Calculated properties

## WO9S2 (#14)
r²SCAN results
net moment: 0.00 μB per atom

## Ba3Ge2Se7 (#14)
r²SCAN+rVV10 results
net moment: 0.00 μB per atom

## CuScGe (#189)
r²SCAN+rVV10 results
net moment: 0.00 μB per atom

## Ta36CaBa5O96 (#5)
r²SCAN results
net moment: 0.00 μB per atom

## NbHf7O16 (#1)
r²SCAN results
remark: the magnetic order is undecided
net moment: 0.04 μB per atom

## HfZrAu2Ga2 (P-6m2)
r²SCAN results
net moment: 0.00 μB per atom

## Ca3Li4P4 (#71)
HSE06 results
net moment: 0.00 μB per atom

## Pb5Te4Se (#139)
r²SCAN+rVV10 results
net moment: 0.00 μB per atom

## Ag2Te4O11 (P-1)
r²SCAN results
net moment: 0.00 μB per atom

## Sr3MgSi2O8 (tristrontium magnesium disilicate) (#15)
HSE06 results
net moment: 0.00 μB per atom

## ilmenite-type zinc metatitanate (#148)
r²SCAN+rVV10 results
net moment: 0.00 μB per atom

## Cr15Ta16O84(SO4) (R3m)
r²SCAN+rVV10 results
net moment: 0.00 μB per atom

## AuCsSe2 (#127)
r²SCAN results
net moment: 0.00 μB per atom

## RuGe (Pm-3m)
r²SCAN results
net moment: 0.00 μB per atom

## AlY (#63)
revTPSS results
net moment: 0.00 μB per atom

## CaHf3N4 (Pm-3m)
r²SCAN results
net moment: 0.00 μB per atom

## Sn4Y5 (#64)
r²SCAN results
net moment: 0.00 μB per atom

## TiHfRbN3 (#63)
r²SCAN results
net moment: 0.00 μB per atom

## GaCuTi2 (#123)
PBEsol results
net moment: 0.00 μB per atom

## Sr2NiGa (Amm2)
r²SCAN results
net moment: 0.00 μB per atom

## In2SbP (#115)
r²SCAN+rVV10 results
net moment: 0.00 μB per atom

## ZrNb2C2 (P-3m1)
r²SCAN results
net moment: 0.00 μB per atom

## MoFe14Co (Cmmm)
r²SCAN results
net moment: 2.26 μB per atom

## AlCuNi (#63)
r²SCAN results
net moment: 0.00 μB per atom

## Pb2K2Ge2O7 (#147)
r²SCAN+rVV10 results
net moment: 0.00 μB per atom

## Ti2WRe (Fm-3m)
r²SCAN results
net moment: 0.00 μB per atom

## V2NaO4 (#15)
r²SCAN+U results
remark: the magnetic order is undecided
net moment: 0.43 μB per atom

## Sc2Co (I4/mcm)
PBEsol results
net moment: 0.00 μB per atom

## Mg15PbSe8S8 (#42)
r²SCANh results
net moment: 0.00 μB per atom

## PtPdMo3N (#198)
r²SCAN results
net moment: 0.00 μB per atom

## α-Sn2Pd
r²SCAN results
net moment: 0.00 μB per atom

## RhTiAs (#62)
LDA results
net moment: 0.00 μB per atom